Computed values

formula  system  theory  remark  result
hydroxylated monoclinic HfO2(-111), with 2.3 terminal OH and 2.3 bridging OH per nm²  Ti atom (in Cl3Ti; bonded to 3 Cl, and to 2 O of the surface) of the adsorbed product of the step O-H* + TiCl4 → O-TiCl3* + HCl, coverage 0.76 per nm²  r2SCAN+rVV10  the product may have lower forms  min. Ti-Cl bond distance 2.24 Å; max. Ti-Cl bond distance 2.33 Å; minimum Ti–O bond distance to the substrate 1.73 Å; longest Ti–O bond length to the surface 2.03 Å; vertical position with respect to the top non-H surface atom prior to adsorption 0.8 Å
(110) surface of molybdenum with a 2×1 superstructure of oxygen in threefold hollows at half-monolayer coverage  Ti atom (in Cl2Ti; bonded to 2 Cl, and to 2 O and Mo of the surface) of reacted TiCl4 (split into Cl2Ti (on Mo and O) and 2 × Cl (on Mo)), at a coverage of 0.89/nm²  r2SCAN+rVV10  other products may be lower  min. Ti-Cl bond distance 2.21 Å; max. Ti-Cl bond distance 2.33 Å; minimum Ti–O bond distance to the substrate 1.78 Å; longest Ti–O bond length to the surface 1.93 Å; adsorbate–surface Ti–Mo bond length 3.13 Å; vertical position with respect to the top non-H surface atom prior to adsorption 1.3 Å
clean RuAl(110) surface  Ti atom (in Cl3Ti; bonded to 3 Cl, and to Ru and 2 Al of the surface) of reacted TiCl4 (split into Cl3Ti (on Al and Ru) and Cl (on Al and Ru)), at a coverage of 1.00/nm²  r2SCAN+rVV10  other products may be lower  min. Ti-Cl bond distance 2.35 Å; max. Ti-Cl bond distance 2.38 Å; adsorbate–surface Ti–Ru bond length 2.14 Å; minimum Ti–Al bond distance to the substrate 3.09 Å; longest Ti–Al bond length to the surface 3.14 Å; vertical position with respect to the top non-H surface atom prior to adsorption 2.0 Å
amorphous InGaZnO4 with a surface OH density of 6.9 nm⁻²  Ti atom (bonded to 4 Cl, and to O of the surface) of intact adsorbed TiCl4, at a coverage of 0.86/nm²  r2SCAN+rVV10  one small patch, and a learned potential made the glass; the surface is metastable, as it has a lower form; a bond of the surface opens  min. Ti-Cl bond distance 2.27 Å; max. Ti-Cl bond distance 2.49 Å; adsorbate–surface Ti–O bond length 1.69 Å; vertical position with respect to the top non-H surface atom prior to adsorption 1.0 Å
bare α-Al2O3(0001)  Ti atom (bonded to 4 Cl, and to 3 O of the surface) of intact adsorbed TiCl4, coverage 0.73 per nm²  r2SCAN+rVV10  partly dissociated, with a bond stretched by over 18%  min. Ti-Cl bond distance 2.28 Å; max. Ti-Cl bond distance 2.66 Å; minimum Ti–O bond distance to the substrate 1.96 Å; longest Ti–O bond length to the surface 2.19 Å; vertical position with respect to the top non-H surface atom prior to adsorption 1.4 Å